Computed values

[r2SCAN+D3(BJ)] ordered PtS₁.₂₅Se₀.₇₅ (space group Pm, monoclinic): lattice constant a = 6.259 Å, lattice constant b = 3.613 Å, lattice constant c = 10.39 Å, density = 8.320 g/cm³, mean distance to the nearest neighbour = 2.415 Å, β of the conventional cell = 90.16 °
[DFT-r2SCAN] ordered Hf₀.₅Zr₀.₅TiAs (space group I4mm, tetragonal): lattice constant a = 3.762 Å, lattice constant c = 14.81 Å, density = 8.164 g/cm³, mean distance to the nearest neighbour = 2.703 Å, shortest distance from Hf to its first shell of neighbours = 2.758 Å, longest distance from Hf to its first shell of neighbours = 2.834 Å
[DFT-r2SCAN] BaLaTe₂ (space group R3̄m, rhombohedral): lattice constant a = 4.728 Å, lattice constant c = 23.77 Å, density = 5.753 g/cm³, mean distance to the nearest neighbour = 3.329 Å
[DFT-PBEsol] BaCdCu2Zn (space group F222): lattice constant a = 6.139 Å, lattice constant b = 6.164 Å, lattice constant c = 11.01 Å, density = 7.049 g/cm³, mean distance to the nearest neighbour = 2.721 Å, mean distance from Zn to its 4 nearest neighbours = 2.643 Å
[r2SCAN+rVV10] PdTeO₃ (space group P2₁/m, monoclinic), under biaxial strain of +0.5% in the (001) plane: lattice constant a = 3.903 Å, lattice constant b = 6.276 Å, lattice constant c = 6.364 Å, density = 6.156 g/cm³, mean distance to the nearest neighbour = 1.929 Å, shortest distance from Te to its first shell of neighbours = 1.889 Å
[DFT-r2SCAN] LaIn₂BiTe₄ (space group P2/m, monoclinic), under biaxial strain of +3.6% in the (001) plane: lattice constant a = 8.260 Å, lattice constant b = 4.756 Å, lattice constant c = 7.993 Å, density = 6.124 g/cm³, mean distance to the nearest neighbour = 3.279 Å, shortest distance from Te to its first shell of neighbours = 3.229 Å
[DFT-r2SCAN] ordered Ge₀.₁₂₅Si₀.₈₇₅ (space group I4̄2m, tetragonal), under biaxial strain of +3% in the (001) plane: lattice constant a = 5.629 Å, lattice constant c = 10.69 Å, density = 2.640 g/cm³, mean distance to the nearest neighbour = 2.389 Å, shortest distance from Ge to its first shell of neighbours = 2.429 Å, longest distance from Ge to its first shell of neighbours = 2.429 Å
[DFT-PBEsol] Te (space group C2): lattice constant a = 7.473 Å, lattice constant b = 4.312 Å, lattice constant c = 5.959 Å, density = 6.620 g/cm³, mean distance to the nearest neighbour = 2.912 Å, mean distance from Te to its 2 nearest neighbours = 2.913 Å; vs lab value: Te (hexagonal chains, P3121): density = 6.25 g/cm³ (298 K)